DFT results

formula & space group & system & method & result \\
\hline
Al$_{2}$BN$_{3}$ & Amm2 & - & rVV10 & D$_{calc}$ 2.523 g cm⁻³; nearest-neighbor distance averaged over all atoms 1.583 Å; a-axis length 6.284 Å; lattice parameter b 8.819 Å; c-axis length 5.074 Å; average bond length from B to its 3 closest atoms 1.475 Å \\
SnGeS$_{4}$ & I4$_{1}$/a & 2D form, 1-layer-thick film & r2SCAN+D3(BJ) & energy of cleavage 0.3 J/m^2 \\
Mg$_{6}$AlSn & P$\bar{6}$m2 & In$_{\mathrm{Mg}}$ (site 2 of 2), sublattice concentration 1/18 & r²SCAN & D(E) averaged from about 0.4 eV below to about 0.4 eV above E$_{F}$ 0.381 states/eV per atom \\
AlB2-type yttrium diboride & P6/mmm & (11$\bar{2}$0) slab, 11.5 Å thick film & PET-MAD-S 1.6 (machine-learned potential) & E$_{surf}$ 2.2 J/m^2 \\